{"compound": "La4AuAg2Ga", "space_group": "R-3m, no. 166", "method": "WC", "calculated band gap [eV]": 0.00}
{"compound": "ordered Ge0.2Si0.8C", "space_group": "P3m1, no. 156", "method": "r2SCAN", "calculated band gap [eV]": 2.01}
{"compound": "SeO2", "space_group": "Fdd2", "method": "PBEsol", "calculated band gap [eV]": 2.48}
{"compound": "NbSn2S6", "space_group": "C2/m, no. 12", "system": "+3% uniaxial strain along [001]", "method": "N12-SX", "calculated band gap [eV]": 0.00}
{"compound": "Ca2HgO2Br2", "space_group": "C2/m", "method": "MS2", "calculated band gap [eV]": 3.26}
{"compound": "ordered AlP0.5Sb0.5", "space_group": "Pmc21, no. 26", "method": "r2SCAN+rVV10", "calculated band gap [eV]": 1.14}
{"compound": "Al3N2As", "space_group": "I-4m2, no. 119", "system": "+0.75% biaxial strain in the (001) plane", "method": "HSE06", "calculated band gap [eV]": 0.39}
{"compound": "Ba2GaAgO4", "space_group": "P4/mmm, no. 123", "system": "on the lattice of Ba2ScAgO4", "method": "HSE06", "calculated band gap [eV]": 2.24}